With PBEsol, we obtain for a Li2VMoO4(010) slab (C2/m, monoclinic) (4.1 Å thick film) a vacuum work function of 3.09 eV.
With HSE06, we obtain for an Al2CTe(11-20) slab (R3m, rhombohedral) (5.4 Å thick film) (remark: doubtful: the step to a band edge, which was taken from another method's bands, may not hold here) an E_vac − E_CBM of 3.99 eV.
Calculations on AlGa3P4 (P-43m, cubic) with PBEsol yield a ΔE_f of -0.45 eV per atom.
With PBEsol, we obtain for a Na3Cu2F5(110) slab (I4/mmm, tetragonal) (4.8 Å thick film) an E_vac − E_CBM of 3.12 eV.